{"compound": "monoclinic ThTl2Br6", "space_group": "P21/c", "method": "r²SCAN+rVV10", "theoretical band gap [eV]": 3.94}